crystal & case & functional & remark & result \\
\hline
amorphous HfO2 with 6.7 OH per nm² & reaction O-H* + MoCl5 → O-MoCl4* + HCl at a full inhibitor layer of 3-hexyne (bound by hexyne + H* → C6H11*; 2.5 per nm²), less one molecule per cell,, 1.19 nm² cell, gas at 10 Pa & transition-state theory on optB88-vdW//r2SCAN+rVV10 & not checked against measurements; from a constrained structure, not a true saddle; one patch of a glass that a learned potential made; the true top may be higher; with estimated vibrations & Arrhenius activation energy of the reaction from the adsorbed state at 400 °C 0.00 eV; log10[k(400 °C)/s⁻¹] for the adsorbed precursor state reacting 12.9; lg of the reactive collision probability at the surface at 400 °C 0.0 \\
amorphous SiO$_{2}$ with 4.1 OH per 100 Å² of surface & reaction [CH3O3S]* + HfCl4 → Cl* + [CH3O3S]HfCl3 at a full inhibitor layer of methanesulfonic acid (bound by MeSO3H + OH* → CH3SO3* + H2O; 3.4 per nm²), A = 1.45 nm², P = 10 Pa & transition-state theory on optB88-vdW//r2SCAN+rVV10 & not checked against measurements; one patch of a glass that a learned potential made; the slab has a lower form; with estimated vibrations & Arrhenius activation energy of the reaction from the adsorbed state at 250 °C 1.30 eV; log10[k(250 °C)/s⁻¹] for the adsorbed precursor state reacting 0.6; log10 of the backward rate constant (s⁻¹) at 250 °C 5.1; E$_{a}$ for desorption of the gaseous product (Arrhenius, 250 °C) 1.35 eV; log10 of the rate coefficient for desorption of the gaseous product in s⁻¹ at 250 °C 7.4; lg of the reactive collision probability at the surface at 250 °C -6.3 \\
a-Si$_{3}$N$_{4}$ surface bearing 4.3 NH$_{2}$ groups and 4.3 NH groups per nm² & reaction APTES → C9H22NO3Si* + H* (by N-H scission, opening one of the surface's Si-N bonds; APTES = (3-aminopropyl)triethoxysilane), A = 1.16 nm², P = 10 Pa & transition-state theory on optB88-vdW//r2SCAN+rVV10 & r2SCAN+rVV10 missed its lab check on sticking probabilities; crowded by its periodic images; its edge-sharing tetrahedra may be unusually reactive; one patch of a glass that a learned potential made; the slab has a lower form & Arrhenius activation energy of the reaction from the adsorbed state at 250 °C 1.21 eV; log10[k(250 °C)/s⁻¹] for the adsorbed precursor state reacting 2.2; log10 of the backward rate constant (s⁻¹) at 250 °C 2.7; log10 of the site-normalized forward reaction rate in s⁻¹ at 250 °C, treating the reaction as irreversible -0.5 \\
W (110), bare & reaction Al(iBu)3 → C12H26Al* + H* (by C-H scission; Al(iBu)3 = triisobutylaluminium), A = 1.48 nm², P = 10 Pa & transition-state theory on optB88-vdW//r2SCAN+rVV10 & r2SCAN+rVV10 missed its lab check on sticking probabilities; with estimated vibrations & Arrhenius activation energy of the reaction from the adsorbed state at 250 °C 0.41 eV; log10[k(250 °C)/s⁻¹] for the adsorbed precursor state reacting 9.6; log10 of the backward rate constant (s⁻¹) at 250 °C -0.3; lg of the reactive collision probability at the surface at 250 °C 0.0 \\
Ru (0001), bare & reaction Hf(OtBu)4 → C16H35HfO4* + H* (by C-H scission; Hf(OtBu)4 = tetrakis(tert-butoxo)hafnium) at a full inhibitor layer of pyridine (bound by pyridine → pyridine*; 2.5 per nm²), A = 1.57 nm², P = 10 Pa & transition-state theory on optB88-vdW//r2SCAN+rVV10 & not checked against measurements; the inhibitors move aside, over an unknown barrier; with estimated vibrations & Arrhenius activation energy of the reaction from the adsorbed state at 250 °C 1.94 eV; log10[k(250 °C)/s⁻¹] for the adsorbed precursor state reacting -7.3; log10 of the backward rate constant (s⁻¹) at 250 °C 6.5; lg of the reactive collision probability at the surface at 250 °C -15.7 \\
pristine (100) surface of TiN & reaction MoO2Cl2 → MoO2Cl* + Cl* at a full inhibitor layer of pivalic acid (bound by tBuCOOH → C5H9O2* + ½ H2; 3.9 per nm²), A = 1.78 nm², P = 10 Pa & transition-state theory on r2SCAN+rVV10 & not checked against measurements; its electronic state is in doubt; the adsorbed precursor is ionized, so this holds only at about one per cell; the reference layer relaxed to a lower form; with estimated vibrations & Arrhenius activation energy of the reaction from the adsorbed state at 400 °C 1.77 eV; log10 of the forward prefactor in s⁻¹ at 400 °C, with the adsorbed state as the initial state 10.5; log10[k(400 °C)/s⁻¹] for the adsorbed precursor state reacting -2.7; log10 of the site-normalized forward reaction rate in s⁻¹ at 400 °C, treating the reaction as irreversible -11.1 \\
bare Mo(110) & reaction MoOCl4 → MoCl4* + O* at a full inhibitor layer of butanal (bound by butanal → C4H7O* + ½ H2; 5.9 per nm²), 1.54 nm² cell, gas at 10 Pa & transition-state theory on optB88-vdW//r2SCAN+rVV10 & not checked against measurements; an unconfirmed saddle; each molecule is taken to wait as the bound ion; its electronic state is in doubt; the adsorbed precursor is ionized, so this holds only at about one per cell; with estimated vibrations & Arrhenius activation energy of the reaction from the adsorbed state at 400 °C 2.20 eV; log10[k(400 °C)/s⁻¹] for the adsorbed precursor state reacting -4.3; log10 of the site-normalized forward reaction rate in s⁻¹ at 400 °C, treating the reaction as irreversible -4.3 \\
amorphous Al$_{2}$O$_{3}$ with 7.2 OH per 100 Å² of surface & reaction O-H* + GaCl3 → O-GaCl2* + HCl at a full inhibitor layer of (dimethylamino)trimethylsilane (bound by SiMe3(NMe2) + H* → SiC3H9* + C2H7N; 2.7 per nm²), A = 1.11 nm², P = 10 Pa & transition-state theory on r2SCAN+rVV10 & not checked against measurements; one patch of a glass that a learned potential made; the slab has a lower form; with estimated vibrations & Arrhenius activation energy of the reaction from the adsorbed state at 250 °C 1.19 eV; log10 of the forward prefactor in s⁻¹ at 250 °C, with the adsorbed state as the initial state 13.1; log10[k(250 °C)/s⁻¹] for the adsorbed precursor state reacting 1.6; log10 of the backward rate constant (s⁻¹) at 250 °C 10.7; lg of the reactive collision probability at the surface at 250 °C -3.4 \\
Cu (111), bare & reaction HfCl4 → HfCl3* + Cl* at a full inhibitor layer of butyl(dimethylamino)dimethylsilane (bound by SiMe2(nBu)(NMe2) → SiC8H20N* + ½ H2; 1.3 per nm²), A = 1.48 nm², P = 10 Pa & transition-state theory on rev-vdW-DF2//r2SCAN+rVV10 & not checked against measurements; from a constrained structure, not a true saddle; the top may be a constrained point on the way into the layer; with estimated vibrations & Arrhenius activation energy of the reaction from the adsorbed state at 250 °C 0.13 eV; log10[k(250 °C)/s⁻¹] for the adsorbed precursor state reacting 10.8; log10 of the backward rate constant (s⁻¹) at 250 °C 10.4; log10 of the site-normalized forward reaction rate in s⁻¹ at 250 °C, treating the reaction as irreversible 2.2 \\